Computed values

As measured, BFe (Pnma) has a formation enthalpy of -71.1 kJ/mol (298 K). Calculations on β-BFe with DFT-LDA (remark: doubtful: it includes the strain energy of another functional's geometry) yield a formation energy per atom of -0.5 eV atom⁻¹.
Calculations on a neutral antimony monovacancy (V_Sb) (next to 2 Al and 2 In) in monoclinic Al3AsInSb3 in Pm (32-atom cell) with r2SCAN+D4 yield a calculated largest spacing between adjacent energy levels near the Fermi level of 0.450 eV and a calculated E_gap (HOMO-LUMO) of 0.000 eV.
Calculations on orthorhombic C2PbSn5 in Pmm2 with PET-OMat-S (machine-learned potential) yield an atomic volume of 26 Å³ per atom.
Calculations on TlHgInCl6 in P312 with r2SCAN meta-GGA yield a lattice parameter a of 6.787 Å, a crystallographic density D_x of 4.391 g/cm^3, an avg. NN distance r_NN of 2.629 Å and an average distance d_avg from Cl to the 2 nearest atoms of 2.614 Å.